Calculated properties

We ran optB88-vdW//rev-vdW-DF2 on the reaction Ru(dmbd)(CO)3* → Ru(dmbd)(CO)2* + CO* on Al-terminated RuAl(100) precovered with 1.2 dmbd per nm² (1.61 nm² cell, dmbd: 2,3-dimethylbutadiene) (remark: the same calculation in rev-vdW-DF2 missed its lab check on clean surfaces' barriers; the barrier may be far too high, as the path may not begin at the reactant's lowest pose; the saddle has no imaginary mode on a rigid slab) and found that its E_a from the adsorbed reactant is 1.00 eV.
When adsorbed NiI on Al-terminated NiAl(100) is calculated with optB88-vdW//rev-vdW-DF2 (remark: the same calculation in rev-vdW-DF2 missed its lab check), the formation energy (reference species: Ni(s), HI(g), H₂(g)) is -2.64 eV.
We ran HSE06 on an O vacancy with added H near the interface of orthorhombic Hf0.5Zr0.5O2(100) on amorphous Al2O3 (0.0 Å into the amorphous Al2O3 from interface 1) (remark: one site in one model; a lower structure may be missing; the passivant doesn't stay bonded at the defect; its depth differs with its charge; not checked against measurements) and found that its E_b(H) at constant q = +2 (vs. free H atom, E_b > 0 means bound) is 1.20 eV, its binding energy (positive if bound) relative to a free H atom (Fermi level at the VBM of orthorhombic Hf0.5Zr0.5O2) is 5.85 eV and its binding energy (positive if bound) relative to a free H atom (Fermi level at mid-gap of orthorhombic Hf0.5Zr0.5O2) is 3.06 eV.
When a pair made of Hf substituting for Al and Hf substituting for Al in corundum (Al₂O₃) (charge +1, spin 1/2, about D3 symmetry, nucleus: Hf with 6 O at 2.01 to 2.15 Å, part of the defect and with the most spin, mean of 2 alike) is calculated with DD-PBE0 on HSE06 geometries, the Voronoi atomic spin population ρ is 0.339 electrons.
When Co substituting for Cu at the coincidence interface of Al-terminated θ-CuAl2(001) with Ti(0001) (one solute atom per 1.08 nm², matched at 3:15 surface cells, rotated by 15°, Ti strained by 0.1% and -3.6%) is calculated with PBEsol (remark: the same calculation in r2SCAN missed its lab check; an idealized interface, with no sites tried inside the Ti; the partner has distorted; the interface was relaxed in a higher electronic state; the conductor would break within itself first; the fracture surfaces are metastable), the free-surface minus interface segregation energy per solute atom (Rice-Wang, negative = embrittling), with the solute on the CuAl₂ fracture surface is -0.17 eV.
When a pair made of Ge substituting for Zr and a F interstitial in monoclinic ZrO₂ (charge 0, spin 1/2, about C1 symmetry, nucleus: Ge with 4 O at 1.80 to 1.83 Å, part of the defect, 3.57 Å from the atom with the most spin) is calculated with DD-PBE0 on HSE06 geometries (remark: a lower, rearranged state exists), the e²qQ/h of ⁷³Ge is -32.6 MHz and the Voronoi atomic spin population ρ is 0.000 electrons.
When gaseous PF2Cl (name: chlorodifluorophosphine) is calculated with G0W0@ωB97X-D3(BJ)//ωB97X-D3(BJ) (remark: not checked against measurements), the binding energy of occupied level 8, counted from the highest, with levels of like energy grouped is 21.8 eV, the binding energy of occupied level 9, counted from the highest, with levels of like energy grouped is 26.3 eV, the binding energy of occupied level 10, counted from the highest, with levels of like energy grouped is 38.2 eV and the binding energy of occupied level 11, counted from the highest, with levels of like energy grouped is 39.2 eV.
We ran HSE06 on Re substituting for Zn in wurtzite ZnO [P6₃mc] (charge +3, spin 1, about C3v symmetry, nucleus: O with 1 Re at 2.00 Å and 3 Zn at 2.09 Å, 2.0 Å from the atom with the most spin) and found that its Fermi contact hyperfine coupling a_iso of ¹⁷O is -3.59 MHz, its ¹⁷O anisotropic hfi parameter (A∥ − a)/2 is 5.36 MHz, its quadrupolar coupling constant χ of oxygen-17 is -2.67 MHz, its asymmetry parameter η is 0.00, its Voronoi atomic spin population ρ is 0.122 electrons and its s-orbital spin population in the atom's PAW sphere is 0.001 electrons.
We ran r²SCAN on an added Ga atom in a-Ru₇₀Ta₃₀ (starting positions at the largest voids, after relaxation, mean over sites) (remark: this method missed its lab check; a learned potential made the glass; other atoms move most in some hops; single hops understate the barrier to diffusion) and found that its minimum single-hop barrier is 1.50 eV.
We ran r²SCAN on Si_In at the P core of the perfect 60° dislocation in cubic InP [F4̄3m] (Burgers vector 1/2⟨110⟩, line along ⟨110⟩, glide plane (111), core structure: glide set, with a 5/7 ring and a single period, one defect per 16.7 Å of line) (remark: this method missed its lab check in Si; includes the potential of a charged line, which depends on the cell) and found that its segregation energy to the dislocation for charge state +1, sign chosen so that positive means attraction is 0.80 eV.
When the reaction Ni(tmeda)Cl2* + Al(N(CH3)2)2* → Ni(tmeda)Cl* + Al(N(CH3)2)2Cl* on Al-terminated Ni2Al3(10-11) (tmeda: tetramethylethylenediamine) is calculated with RPBE//rev-vdW-DF2, the E_act vs. separately adsorbed reactants is 0.23 eV.
We ran rev-vdW-DF2 on the reaction HCOOH* → HCO* + OH* on Ru(0001) precovered with 2.5 acac per nm² (1.59 nm² cell, acac: acetylacetonate) (remark: this method missed its lab check on clean surfaces' barriers; an adsorbed state may be short-lived) and found that its reverse activation energy relative to the separately adsorbed products is 0.92 eV.
We ran r²SCAN on an In atom (neighbours O at 2.09, 2.13, 2.13, 2.17 and 2.24 Å; nearest metal Zn at 2.89 Å) in amorphous In-Zn oxide (In:Zn = 1:1) (defect-free, quenched sample 7) (remark: not checked against measurements; a learned potential made the glass) and found that its initial-state ΔBE(In 1s) vs. the In mean in the defect-free film is -0.28 eV.
When the aqueous cleavage of the Ti-N bond of Ti(NH2)3-NHTi(NH2)3 (a cluster model of a nitrogen-rich nitride of Ti) by H2O2 (keeping its O-O bond) (3 further explicit waters, etchant at 1 mol/L, a path on which the metal first binds the new group) is calculated with PBE0-D3(BJ)/SMD//B3LYP-D4 (remark: this method missed its lab check; includes the metal's uptake of water; the metal may hold too few waters; forms with a further bridge, which can be much lower, were left out), the relative Gibbs energy of TS2 (hydrogen transfer, 25 °C, separated reactants as zero) is -363.9 kJ mol⁻¹, the ΔG(TS3, Ti–O formation) vs. separated reactants at 25 °C is -374.1 kJ mol⁻¹ and the ΔG of INT3 vs. separated reactants (bond intact, new ligand other than H2O on the metal, 25 °C) is -448.0 kJ mol⁻¹.
When a pair made of Be substituting for Al and Hf substituting for Al in wurtzite AlN [P6₃mc] (global-minimum configuration found for each charge state) is calculated with r²SCAN (remark: not checked against measurements), the P_min (q = 0), lowest principal value of the elastic dipole tensor P_ij (P > 0 for expansion) is -0.6 eV, the intermediate eigenvalue of the elastic dipole tensor in charge state 0 (positive for lattice expansion) is 6.4 eV and the maximum eigenvalue of the elastic dipole tensor P_ij for q = 0 (positive = expansive) is 6.8 eV.
We ran rev-vdW-DF2 on NH on Rh(100) (slab cell with a surface area of 1.16 nm²) and found that its work function at a coverage of 0.9 per nm² is 5.14 eV, its average Bader charge per adsorbate at a coverage of 0.9 nm⁻² is -0.57 e, its work function at a coverage of 3.4 per nm² is 4.47 eV, its average Bader charge per adsorbate at a coverage of 3.4 nm⁻² is -0.59 e, its work function at a coverage of 5.2 per nm² is 3.98 eV and its average Bader charge per adsorbate at a coverage of 5.2 nm⁻² is -0.59 e.
When 6-atom Mg cluster on H-covered Si(100)-(2×1), each dimer atom bearing one H (lowest-energy structure found, unreacted with the surface) is calculated with rev-vdW-DF2 (remark: the same calculation in r2SCAN+rVV10 missed its lab check; the intact adatom is only metastable; a larger cell may hold a lower, longer shape; rests on an intact structure that is metastable against reacting with the surface), the cluster binding energy per atom vs. separated adatoms on the surface (positive = bound) is 0.24 eV and the single-atom removal energy, referenced to an isolated adatom on the surface is 0.58 eV.
We ran PBEsol on HSE06 geometries on a pair made of Mg substituting for Hf and Zr substituting for Hf in baddeleyite-type HfO₂ (charge -1, spin 1/2, about C1 symmetry, nucleus: Zr with 7 O at 1.97 to 2.32 Å, part of the defect, 4.33 Å from the atom with the most spin) (remark: this charge is never the stable one; the isotropic part lacks core polarization) and found that its ⁹¹Zr anisotropic hyperfine coupling constant b (A∥ = a + 2b) is -0.39 MHz.
We ran optB88-vdW//rev-vdW-DF2 on Ir(MeCp) adsorbed on Ir(100) (remark: the same calculation in rev-vdW-DF2 missed its lab check) and found that its formation energy (reference species: Ir(s), CH₄(g), H₂(g)) is 4.19 eV.
We ran PBEsol on Hf₀.₅Zr₀.₅O₂:(Sc,W) in the polar Pca2₁ phase, on 6.25% and 3.12% of cation sites respectively (zero stress, single Zr₁₅Hf₁₄Sc₂WO₆₄ SQS, homogeneous polarization switching via Pbcm, O ions crossing the cation planes) (remark: the same calculation in r2SCAN+rVV10 missed its lab check; real films switch at far lower fields) and found that its ideal coercive field from the steepest point of the switching energy profile, forward is 16.3 MV/cm and its homogeneous-switching coercive field from the path's steepest slope, backward is 16.2 MV/cm.
We ran binary-encounter-Bethe (BEB) theory on Hartree-Fock orbitals with an ωB97M-V threshold on gaseous SeI (name: selenium monoiodide) (remark: this method missed its lab check) and found that its peak total electron-impact ionisation cross-section is 9.38 Å².
We ran r2SCAN+rVV10 on the reaction HF(g) → F(surface) + 1/2 H2(g) on reconstructed clean C54-TiSi₂(001) after adsorption of 15.3 F per nm² (1.57 nm² slab cell) (remark: not checked against measurements; a rebuilt layer, which a real surface needn't reach) and found that its average ΔE of reaction over the coverage range from zero to the present coverage is -1.60 eV.
We ran HSE06 on oxygen vacancy with incorporated chlorine near the interface between amorphous HfO₂ and the amorphous SiO₂ beneath it (depth in a-HfO₂ = 2.7 Å, relative to interface 1) (remark: one site in one model) and found that its total spin magnetisation in charge state +3 is 0.00 μB, its nearest-neighbour distance of the Cl atom (Cl–Hf), q = +3 is 2.588 angstrom and its IAO charge of the Cl atom, charge state +3 is -0.27 e.
When a pair made of N substituting for C and a Si vacancy in zinc-blende SiC (global-minimum configuration found for each charge state) is calculated with HSE06 (remark: the spin is unsure; not checked against measurements), the relaxation volume of the defect with charge -1, electron chemical potential at the VBM is -0.2 Å3, the relaxation volume for q = -1, E_F at the CBM is 0.2 Å3, the strain derivative of the defect formation energy, dE_f/dε, for biaxial tension in the (001) plane, q = -1, E_F at the VBM is 4 meV/%, the dE_f/dε for uniaxial stress ∥ [110] (ε > 0 in tension, q = -1, E_F = E_VBM, min. over orientations) is -32 meV/% and the upper limit over orientations of the formation energy vs. tensile strain slope, uniaxial stress along [110], charge -1, Fermi energy at the valence band edge is 36 meV/%.